At the DFT-r2SCAN level, a defect pair of a C-on-Al substitution and a C-on-Al substitution in corundum (aluminum oxide) (charge +2, Ci symmetry, local vibrational mode: the 5th highest of 6, mostly of atoms other than the defect's C and C) (remark: its lab check passed, but had no case like this) shows a harm. freq. of 1043 1/cm and a harmonic wavenumber for ¹²C → ¹³C isotopic substitution at both C sites of the defect of 1042 1/cm.
According to r2SCAN ΔSCF on r2SCAN+rVV10 geometries, an N atom (bonded to N and 2 C, and to Cu of the surface) of intact adsorbed Me2NNH2 on pristine Cu(111) (adsorption density 1.14 nm⁻²) (remark: not checked against measurements) has an initial-state part of the N 1s shift (relative to N bonded to N and 2 C in gaseous Me2NNH2, after adding the adsorbate-free surface's work function) of 3.10 eV.
According to harmonic transition-state theory on RPBE//rev-vdW-DF2, the Rh(211) surface reaction Cp → cyclo[CCHCHCHCH] + H (all species adsorbed) has a log10 k_fwd (s⁻¹) at 200 °C of 2.4, a log10 k_fwd (s⁻¹) at 300 °C of 4.4, a log10 k_fwd (s⁻¹) at 400 °C of 5.7 and a log10 of the backward rate constant in site⁻¹ s⁻¹ at 300 °C and unit coverages of 7.4.
According to HSE06 (partly with r2SCAN force constants) + T-matrix and Boltzmann transport, a Ta interstitial defect in aluminum nitride (+5 charge state, 1 × 10²⁰ defects per cm³, excluding scattering by free carriers, isotropic average) (remark: the same calculation in r2SCAN missed its lab check on dopants that give free carriers; the defect's scattering is probably a little low) has a κL (300 K, boundary MFP 20 nm) of 19.8 W/mK, a κL (300 K, boundary MFP 100 nm) of 32.5 W/mK and a κL (300 K, boundary MFP 1000 nm) of 45.2 W/mK.
At the RPBE//rev-vdW-DF2 level, Al/Rh-terminated RhAl(110) with adsorbed AlFI₂ (remark: the same calculation in rev-vdW-DF2 missed its lab check on binding energies; a bond is so stretched that an adsorbate may be little more than its pieces; some starts fell apart, so it may be short-lived) shows an adsorption Gibbs free energy ΔG_ads(T, p) at T = 200 °C and p = 10 Pa, harmonic approximation of -0.54 eV, an adsorption Gibbs free energy ΔG_ads(T, p) at T = 300 °C and p = 10 Pa, harmonic approximation of -0.28 eV and an adsorption Gibbs free energy ΔG_ads(T, p) at T = 400 °C and p = 10 Pa, harmonic approximation of -0.02 eV.
At the transition-state theory on CCSD(T)//PBE0-D3(BJ) level, the gas-phase reaction BiH2(iBu) → BiH3 + Me2C=CH2 (remark: not checked against measurements; a lower saddle may have been missed) shows a log10 k∞ (s⁻¹) at 200 °C of -9.7, a log10 k∞ (s⁻¹) at 300 °C of -5.6 and a log10 k∞ (s⁻¹) at 400 °C of -2.7.
According to HSE06 on r2SCAN geometries, a Ga atom (bonded to 5 O; 3.95 Å from the defect) at an O vacancy (charge 0; the missing O was bonded to 1 In, 1 Ga and 2 Zn; nearest metals Zn at 1.7 Å, Ga at 1.8 Å, Zn at 2.3 Å, In at 2.4 Å and Zn at 2.9 Å) in amorphous phase of InGaZnO₄ (3 K/ps quench) (remark: such values missed their lab check; a learned potential made the glass) has a C_Q(⁷¹Ga) of -13.9 MHz.
According to r2SCAN+rVV10, SiMe3(NMe2) adsorbed on Si(111), with one Cl on each top Si atom (adsorbed as the whole molecule, 0.87 per square nanometre) has a substrate deformation energy E_def,sub of 0.00 eV, an adsorbate contribution to the deformation energy of 0.00 eV, an adsorbate-slab interaction energy, excluding deformation energies of -0.45 eV and a nonlocal dispersion contribution to the adsorption energy of -0.31 eV.
According to ωB97M-V//ωB97X-D3(BJ), the gas-phase dissociative ionization e⁻ + AlMeCl → AlMe⁺ + Cl + 2 e⁻ (remark: not checked against measurements) has an Eth (thermochemical, 0 K) of 11.24 eV.
According to DFT-PBEsol, Zn and Ti co-doped wurtzite AlN (4.17% and 4.17% of cation sites, respectively) (zero stress, one Al₄₄Zn₂Ti₂N₄₈ special quasirandom structure (SQS), single-domain) (remark: the same calculation in r2SCAN+rVV10 missed its lab check) has a piezoelectric tensor component d33 of 6.7 pm/V, a piezoelectric tensor component d31 of -2.7 pm/V, a piezoelectric tensor component d15 of -3.0 pm/V and an effective thin-film piezoelectric constant d33,f, clamped in plane, along c of 4.89 pm/V.
According to r2SCAN+rVV10, a Cl atom (in Cl3MoO; bonded to Mo, and to Co of the surface; one of 2 alike) of the adsorbed product of the step MoOCl4 → MoOCl3* + Cl* on pristine Co(0001) (adsorption density 1.19 nm⁻²) (remark: the product may have lower forms) has a d_Cl-Mo of 2.37 Å, a bond length between adsorbate Cl and surface Co of 2.52 Å and a vertical offset Δz from the highest non-H atom of the pre-adsorption surface of 2.5 Å.
According to CCSD(T)//ωB97X-D3(BJ), the gas-phase dissociative electron attachment e⁻ + ZrCl3(SMe) → ZrCl3⁻ + SMe (remark: not checked against measurements; a ground state's spin is unsure) has an Eth (thermochemical, 0 K) of 2.15 eV.